Calculations on LiAs₃ (C2/m) with PET-OMAD-S (machine-learned potential) yield an atomic volume of 18.8 Å³ per atom.
With vdW-DF3-opt2, we obtain for In4SbPBi2 (I-4) (+3% biaxial strain in the (001) plane) a strain energy per atom of 9.244 meV per atom and an average of the two in-plane principal stresses (tension taken as positive) of 1.379 GPa.
Calculations on Cu₂CdSnSTe₃ (Cm) with MACE-MPA-0 (machine-learned potential) (remark: without LO-TO splitting) yield a top zone-centre optical mode of 265 cm-1.
With HISS, we obtain for Nb₂CrMn (Fm3̄m) a minimum optical phonon frequency ω_min at the Γ point (imaginary modes negative) of 244.1 cm-1.
With r2SCAN meta-GGA, we obtain for LaScO₂S (P4mm) a cell length a of 3.963 Å, a lattice parameter c of 5.850 Å, a mass density of 4.481 g/cm^3 and an average nearest-neighbor distance ⟨dNN⟩ of 2.236 Å.
Calculations on TiNbAl₄ (F4̄3m) with PET-MAD-S 1.6 (machine-learned potential) yield an E_f of -0.39 eV per atom.
With HSE06 hybrid DFT, we obtain for Nb₂Mn₃Sn (R3̄m) a density of states within about 0.2 eV of the Fermi energy of 0.489 states/eV per atom, a degree of spin polarisation around EF of -13.83 % and a maximum local spin moment of 4.156 μB.
Calculations on LuMoO4Br (P-1) with HSE06 hybrid DFT yield a minimum optical phonon frequency ω_min at the Γ point (imaginary modes negative) of 50.68 cm-1.
Calculations on MgHfRuPt (F-43m) with BEEF-vdW yield an atomic volume of 16.6 Å³ per atom.
Calculations on MoRh₃Zn₂ (P4/mmm) with PET-OMat-S (machine-learned potential) yield an E_f of -0.32 eV per atom.
Calculations on ordered ZnSe₀.₈Te₀.₂ (I4̄m2) ((100) plane strained biaxially by +1%) with Stillinger-Weber (force field) (remark: without LO-TO splitting) yield a top zone-centre optical mode of 327 cm-1.
With HSE06 hybrid DFT, we obtain for YSeCl (F4̄3m) a mass density of 4.418 g/cm^3, an average nearest-neighbor distance ⟨dNN⟩ of 2.917 Å, a cell length a of 6.736 Å and an avg. NN distance at the Y site (8 neighbors) of 2.917 Å.
With DFT (PBEsol), we obtain for PtCuGa₄ (P4/mmm) an incompressibility of 109 GPa.
With r2SCAN meta-GGA, we obtain for Y₄Te₃SeF₄ (Cm) a mh* (harmonic average over directions) of 0.344 m_0, a maximum zone-centre vibrational frequency of the computational cell of 422.8 cm-1 and a mixing energy relative to YSeF and YTeF in the R3̄m structure of 6.327 meV per atom.
Calculations on ScNb₄Cu (P4/mmm) with r²SCAN+SOC yield an atomic volume of 17.7 Å³ per atom.
Calculations on CsGaSe₂ (C2/c) with DD-r²SCANH yield a calculated band gap Eg of 4.49 eV.
Calculations on MgSnPAs (Cc) with DFT (PBEsol) yield a me* of 0.09 m_0.
Calculations on SrMgBiH (P4/nmm) with DD-r²SCANH yield a calculated minimum direct band gap of 1.817 eV.
Calculations on CsKCdO₂ (C2/m) with DFT (PBEsol) yield a static relative permittivity of 10.6.
Calculations on Li₂YAlSeS₃ (Pm) with PET-OMat-S+D3(BJ) (machine-learned potential) (remark: without LO-TO splitting) yield a top zone-centre optical mode of 382 cm-1.
Calculations on MgYPdRh (F-43m) (on the lattice of MgYPdAg) with sX-LDA yield a calculated band gap Eg of 0.00 eV.
Calculations on SrSnSe2 (R-3m) with mTASK yield a me* of 0.30 m_0.
With MACE-MPA-0 (machine-learned potential), we obtain for Cu₅Sn₂ (P4/mmm) (remark: without LO-TO splitting) a top zone-centre optical mode of 194 cm-1.
With r2SCAN meta-GGA, we obtain for Mg₂Zr₂Li (I4/mmm) (remark: doubtful) an average nearest-neighbor distance ⟨dNN⟩ of 3.051 Å and a lattice parameter c of 21.35 Å.
Calculations on Mg₄SSe₂Te (P4̄m2) with DFT (PBEsol) yield a me* of 0.20 m_0.
Calculations on RhPt₅ (C2/m) (uniaxial strain ε = +1.2% along [100]) with r2SCAN meta-GGA yield a minimum optical phonon frequency ω_min at the Γ point (imaginary modes negative) of 81.99 cm-1.
Calculations on CoPdPt2N (P4/mmm) (on the lattice of CoPdNi2N) with DFT (PBEsol) yield a magnetization M of 0.32 μ_B/atom.
With DFT (PBEsol), we obtain for HgScAu₂Si₂ (P6̄m2) a C33 of 127.4 GPa, a C44 of 35.51 GPa, a Voigt-Reuss-Hill Poisson ratio ν_VRH of 0.333, a vL (polycrystal) of 3.897 km/s, a polycrystalline transverse sound velocity of 1.951 km/s and an elastic Debye temperature θD of 249.2 K.
With PET-OMat-S (machine-learned potential), we obtain for Mg₂Si₂P₃Bi (C2) an atomic volume of 23.7 Å³ per atom.
With DFT-LDA, we obtain for Zn5S2Se2Te (R3m) an atomic volume of 21.5 Å³ per atom.
With GW (G₀W₀@PBE), we obtain for γ-iron disilicide ((111) plane strained biaxially by -1%) a density of states within about 0.2 eV of the Fermi energy of 0.898 states/eV per atom and an average Fermi velocity of 3.989 10⁵ m/s.
Calculations on BaLaSi₂Ge₂ (P3̄m1) with HSE06 hybrid DFT yield a calculated band gap Eg of 0.00 eV.